Simulation summary

According to r²SCAN+rVV10, Gd-substituted polar orthorhombic Hf$_{0.5}$Zr$_{0.5}$O$_2$ with Gd on 6.25% of cation sites and 1.56% of the O sites vacant to compensate it ((111) film, ε$_{xx}$ = ε$_{yy}$ = +2%, single SQS cell (Hf$_{15}$Zr$_{15}$Gd$_2$O$_{63}$)) has a cell volume normalised by the number of cation sites of 34.69 Å3, a mean displacement of the anions along the polar axis from the cubic fluorite positions of 0.250 Å and a mean biaxial stress (tension positive) of 6.3 GPa. At the r²SCAN+rVV10 level, wurtzite Al0.67Sc0.33N with Mg on 2.08% of the cation sites and O on 2.08% of the anion sites (stress-free, one quasi-random Al31Sc16MgN47O cell, lowest unconstrained path found for polarization reversal in 48 formula units) shows a saddle-point volume per cation site of 23.37 Å3, an axial ratio c/a at the transition state of 1.526 and a calculated bandgap (at the transition state) of 3.29 eV. At the r²SCAN+rVV10 level, polar orthorhombic (Pca21) Hf0.5Zr0.5O2 with Ca on 3.12% of the cation sites and compensating vacancies on 1.56% of the O sites (clamped to the polar phase's (001) plane at +2% biaxial strain, in its own lowest orientation, one quasi-random Zr16Hf15CaO63 cell) shows a cell volume normalised by the number of cation sites of 34.39 Å3 and a mean biaxial stress (tension positive) of 5.8 GPa. At the r²SCAN+rVV10 level, polar orthorhombic (Pca21) HfO2 ((101) film at -1% biaxial strain, uniform polarization reversal through the tetragonal structure) shows a saddle-point volume per cation site of 32.82 Å3 and a calculated bandgap (at the transition state) of 5.32 eV. At the r²SCAN+rVV10 level, polar orthorhombic ZrO$_2$ whose cation sites are 6.25% La and 3.12% Ge, with 1.56% of the O sites vacant to compensate (unstressed, one Zr$_{29}$La$_2$GeO$_{63}$ SQS, +P to −P along the lowest unconstrained path located, 32 f.u. switched) shows a saddle-point volume per cation site of 34.59 Å3 and a calculated bandgap (at the transition state) of 4.17 eV. According to r²SCAN+rVV10, wurtzite AlN with In on 33.3% of the cation sites ((0001) film at -3% biaxial strain, one quasi-random Al32In16N48 cell) has a cell volume normalised by the number of cation sites of 22.78 Å3, a c/a ratio of 1.692, a mean u parameter of 0.3706 and a mean biaxial stress (tension positive) of -13.0 GPa. At the r²SCAN+rVV10 level, polar orthorhombic (Pca21) Hf0.5Zr0.5O2 with Nb on 12.5% of the cation sites and compensating vacancies on 3.12% of the cation sites (stress-free, one quasi-random Zr14Hf13Nb4O64 cell, uniform polarization reversal through the tetragonal structure) (remark: the tetragonal structure is no minimum here, so the path may pass by others) shows a saddle-point volume per cation site of 33.61 Å3 and a calculated bandgap (at the transition state) of 3.51 eV. According to r²SCAN+rVV10, (Mg, O)-codoped zb-GaN (Mg on 8.33% of cation sites, O on 8.33% of anion sites) (unstressed, disorder represented by a single Ga$_{44}$Mg$_4$N$_{44}$O$_4$ quasirandom cell) has a cell volume normalised by the number of cation sites of 22.79 Å3. According to r²SCAN+rVV10, tetragonal (P42/nmc) Hf0.5Zr0.5O2 with Zn on 9.38% of the cation sites and compensating vacancies on 4.69% of the O sites (stress-free, one quasi-random Zr15Hf14Zn3O61 cell) (remark: the tetragonal cell is distorted, and is tetragonal only on average) has a cell volume normalised by the number of cation sites of 33.11 Å3. According to r²SCAN+rVV10, polar orthorhombic ZrO$_2$ whose cation sites are 6.25% La and 3.12% Ti, with 1.56% of the O sites vacant to compensate (unstressed, disorder represented by a single Zr$_{29}$La$_2$TiO$_{63}$ quasirandom cell) has a cell volume normalised by the number of cation sites of 34.41 Å3 and a mean displacement of the anions along the polar axis from the cubic fluorite positions of 0.270 Å. At the r²SCAN+rVV10 level, Al-substituted polar orthorhombic Hf$_{0.5}$Zr$_{0.5}$O$_2$ with Al on 6.25% of cation sites and 1.56% of the O sites vacant to compensate it ((001) film, ε$_{xx}$ = ε$_{yy}$ = -3%, single SQS cell (Hf$_{15}$Zr$_{15}$Al$_2$O$_{63}$)) shows a cell volume normalised by the number of cation sites of 31.85 Å3, a mean displacement of the anions along the polar axis from the cubic fluorite positions of 0.262 Å and a mean biaxial stress (tension positive) of -14.6 GPa. At the r²SCAN+rVV10 level, Ca/Zr co-doped zinc-blende GaN (8.33% Ca and 8.33% Zr, as fractions of cation sites) (unstressed, disorder represented by a single Ga$_{40}$Ca$_4$Zr$_4$N$_{48}$ quasirandom cell) shows a cell volume normalised by the number of cation sites of 24.17 Å3. At the r²SCAN+rVV10 level, Si-doped antipolar orthorhombic Pbca HfO$_2$ with 6.25% of the cation sites occupied by Si (in-plane cell vectors of the polar phase's (001) plane scaled by +2% biaxial strain, own orientation of lowest energy, one special quasi-random Hf$_{30}$Si$_2$O$_{64}$ cell) shows a cell volume normalised by the number of cation sites of 33.52 Å3 and a mean biaxial stress (tension positive) of 7.4 GPa. At the r²SCAN+rVV10 level, wurtzite GaN with B on 8.33% of the cation sites ((0001) film at +3% biaxial strain, one quasi-random Ga44B4N48 cell, uniform polarization reversal through the layered hexagonal structure) shows a saddle-point volume per cation site of 22.01 Å3, an axial ratio c/a at the transition state of 1.524 and a calculated bandgap (at the transition state) of 2.29 eV. At the r²SCAN+rVV10 level, polar orthorhombic ZrO$_2$ (space group 29) with a cation-site Ce fraction of 6.25% ((001) film, in-plane biaxial strain -3%, a single quasi-random Zr$_{30}$Ce$_2$O$_{64}$ configuration, best (lowest) unconstrained path found for reversing P in 32 f.u.) shows a saddle-point volume per cation site of 33.02 Å3 and a calculated bandgap (at the transition state) of 2.45 eV. At the r²SCAN+rVV10 level, polar orthorhombic (Pca21) Hf0.5Zr0.5O2 with Y on 6.25% of the cation sites and compensating vacancies on 1.56% of the O sites (clamped to the polar phase's (001) plane at 0% biaxial strain, in its own lowest orientation, one quasi-random Hf15Zr15Y2O63 cell) shows a cell volume normalised by the number of cation sites of 33.86 Å3 and a mean biaxial stress (tension positive) of 0.0 GPa. According to r²SCAN+rVV10, HfO$_2$ in the tetragonal P42/nmc phase with 12.5% indium and 12.5% niobium substitution on the cation sublattice (unstressed, disorder represented by a single Hf$_{24}$In$_4$Nb$_4$O$_{64}$ quasirandom cell) (remark: the tetragonal cell is distorted, and is tetragonal only on average) has a cell volume normalised by the number of cation sites of 33.46 Å3. According to r²SCAN+rVV10, polar orthorhombic HfO$_2$ (space group 29) with a cation-site Ti fraction of 3.12% (cell relaxed to zero stress, single Hf$_{31}$TiO$_{64}$ SQS, all units switched together through Pbcm, oxygen penetrating the cation planes) has a saddle-point volume per cation site of 32.15 Å3 and a calculated bandgap (at the transition state) of 3.59 eV. At the r²SCAN+rVV10 level, zinc blende GaN with Zn on 16.7% of the cation sites and Ta on 8.33% of the cation sites (stress-free, one quasi-random Ga36Zn8Ta4N48 cell) shows a cell volume normalised by the number of cation sites of 23.36 Å3. At the r²SCAN+rVV10 level, V,N-codoped polar orthorhombic HfO$_2$ (Pca2₁) with V on 12.5% of cation sites and N on 6.25% of anion sites (unstressed, disorder represented by a single Hf$_{28}$V$_4$O$_{60}$N$_4$ quasirandom cell) shows a cell volume normalised by the number of cation sites of 33.24 Å3 and a mean displacement of the anions along the polar axis from the cubic fluorite positions of 0.183 Å. At the r²SCAN+rVV10 level, tetragonal P42/nmc HfO$_2$ co-doped with Y on 6.25% of cation sites and F on 3.12% of anion sites (unstressed, disorder represented by a single Hf$_{30}$Y$_2$O$_{62}$F$_2$ quasirandom cell) (remark: the tetragonal cell is distorted, and is tetragonal only on average) shows a cell volume normalised by the number of cation sites of 33.55 Å3. At the r²SCAN+rVV10 level, Gd-doped rocksalt GaN with 4.17% of the cation sites substituted (unstressed, disorder represented by a single Ga$_{46}$Gd$_2$N$_{48}$ quasirandom cell) shows a cell volume normalised by the number of cation sites of 19.23 Å3. At the r²SCAN+rVV10 level, wurtzite AlN co-doped with Mg (16.7% of cation sites) and Si (16.7% of cation sites) ((0001) film, ε$_{xx}$ = ε$_{yy}$ = +2%, single SQS cell (Al$_{32}$Mg$_8$Si$_8$N$_{48}$)) shows a cell volume normalised by the number of cation sites of 21.52 Å3, a c/a ratio of 1.548, a mean u parameter of 0.3877 and a mean biaxial stress (tension positive) of 8.1 GPa. At the r²SCAN+rVV10 level, polar orthorhombic (Pca21) ZrO2 with Gd on 6.25% of the cation sites and compensating vacancies on 1.56% of the O sites ((111) film at +2% biaxial strain, one quasi-random Zr30Gd2O63 cell, uniform polarization reversal with oxygen crossing the cation planes, through Pbcm) (remark: 4f levels left out) shows a saddle-point volume per cation site of 34.66 Å3 and a calculated bandgap (at the transition state) of 3.72 eV. According to r²SCAN+rVV10, wurtzite Al$_{0.75}$Sc$_{0.25}$N co-doped with Zn (8.33% of cation sites) and Zr (8.33% of cation sites) (unstressed, disorder represented by a single Al$_{28}$Sc$_{12}$Zr$_4$Zn$_4$N$_{48}$ quasirandom cell) has a cell volume normalised by the number of cation sites of 23.48 Å3, a c/a ratio of 1.527 and a mean u parameter of 0.3956. According to r²SCAN+rVV10, La-substituted polar orthorhombic Hf$_{0.5}$Zr$_{0.5}$O$_2$ with La on 6.25% of cation sites and 1.56% of the O sites vacant to compensate it (film orientation (001), biaxial strain -1%, one Hf$_{15}$Zr$_{15}$La$_2$O$_{63}$ SQS, switching path: uniform, via tetragonal) (remark: the tetragonal structure is distorted) has a saddle-point volume per cation site of 33.80 Å3 and a calculated bandgap (at the transition state) of 4.41 eV. At the r²SCAN+rVV10 level, wurtzite-structure ZnO with 50% of its cation sites occupied by Be (unstressed, one Zn$_{24}$Be$_{24}$O$_{48}$ SQS, +P to −P along the lowest unconstrained path located, 48 f.u. switched) shows a saddle-point volume per cation site of 18.58 Å3, an axial ratio c/a at the transition state of 1.657 and a calculated bandgap (at the transition state) of 2.99 eV. According to r²SCAN+rVV10, wurtzite AlN co-doped with Ca (16.7% of cation sites) and Ti (16.7% of cation sites) (unstressed, disorder represented by a single Al$_{32}$Ca$_8$Ti$_8$N$_{48}$ quasirandom cell) has a cell volume normalised by the number of cation sites of 23.31 Å3, a c/a ratio of 1.569 and a mean u parameter of 0.3878. At the r²SCAN+rVV10 level, oxygen-deficient antipolar Pbca Hf$_{0.5}$Zr$_{0.5}$O$_2$ with cation fractions of 6.25% Al and 3.12% Ge compensated by vacancies at 1.56% of the oxygen positions (unstressed, disorder represented by a single Zr$_{15}$Hf$_{14}$Al$_2$GeO$_{63}$ quasirandom cell) shows a cell volume normalised by the number of cation sites of 32.69 Å3. According to r²SCAN+rVV10, B3-type GaN with In at 8.33% cation-site occupancy (unstressed, disorder represented by a single Ga$_{44}$In$_4$N$_{48}$ quasirandom cell) has a cell volume normalised by the number of cation sites of 23.23 Å3. According to r²SCAN+rVV10, Ge-doped, O-deficient polar orthorhombic Pca2_1 Hf$_{0.5}$Zr$_{0.5}$O$_2$ with Ge on 3.12% of cation sites and uncompensated vacancies on 1.56% of O sites (stress-free cell, one SQS of composition Zr$_{16}$Hf$_{15}$GeO$_{63}$, uniform +P to -P reversal, polar ↔ spacer layers) (remark: another path to the same state is lower) has a saddle-point volume per cation site of 35.91 Å3 and a calculated bandgap (at the transition state) of 3.10 eV. According to r²SCAN+rVV10, N-substituted t-phase HfO$_2$ (space group P42/nmc), 9.38% of anion sites N, 4.69% of O sites vacant for charge compensation (no external stress, supercell composition Hf$_{32}$O$_{55}$N$_6$) has a cell volume normalised by the number of cation sites of 32.69 Å3.